First-principles data

revTPSS predicts that TaIr (P4/mmm) has a near-Fermi-level density of states (DOS, window half-width ≈ 0.4 eV) of 0.733 states/eV per atom.

DFT-r2SCAN predicts that CaMgNiGe2 (I-4m2) has a near-Fermi-level density of states (DOS, window half-width ≈ 0.4 eV) of 0.470 states/eV per atom.